First-principles data

Sr$_{2}$CoO$_{2}$Cl$_{2}$ (space group I4/mmm, tetragonal) / PBEsol / DOS within ~0.4 eV of E$_{F}$ 0.427 states/eV per atom / DOS spin polarization near E$_{F}$ -80.08 % / largest atomic spin magnetic moment 2.010 Bohr magnetons
Hf3CrAl2C2 (space group P3m1), neutral Al vacancy (12-fold site), 32-atom cell / PBEsol / DOS within ~0.4 eV of E$_{F}$ 0.548 states/eV per atom / DOS spin polarization near E$_{F}$ 0.56 % / M$_{tot}$ per cell 0.676 Bohr magnetons / largest atomic spin magnetic moment 0.111 Bohr magnetons